Computed values

formula	symmetry	lab value	theory	result
Ti2Ru4BeSi	I41/amd	-	DFT-r2SCAN	crystal density 8.57 g/cm3; E_hull (compound itself excluded from the hull) 94 meV/atom; cohesive energy of the solid 6.06 eV atom⁻¹; Fermi-level density of states 0.81 per eV per atom
Mg6B2N	P-6m2	-	DFT-r2SCAN	crystal density 2.17 g/cm3; E_hull (compound itself excluded from the hull) 93 meV/atom; cohesive energy of the solid 3.29 eV atom⁻¹; Fermi-level density of states 0.25 per eV per atom
Al2 B2 Ba3 F2 O10 Ti1	Amm2	-	DFT-r2SCAN	crystal density 4.96 g/cm3; E_hull (compound itself excluded from the hull) 65 meV/atom; cohesive energy of the solid 6.29 eV atom⁻¹
Al1 As1 O4	I-4	Al1 As1 O4 (trigonal, P3121): density = 3.359 g/cm³	DFT-r2SCAN	crystal density 2.82 g/cm3; E_hull (compound itself excluded from the hull) 13 meV/atom; cohesive energy of the solid 5.13 eV atom⁻¹